## CH$_3$CHCH$_2$* dissociation to CH$_3$CHCH* + H* at the (111) surface of copper
RPBE//rev-vdW-DF2 results
remark: not checked against measurements
reaction energy (each species adsorbed separately): 0.65 eV